{"compound": "VNb5N6", "space_group": "P-6m2", "method": "PET-OMat-S (machine-learned potential)", "volume [Å³ per atom]": 11}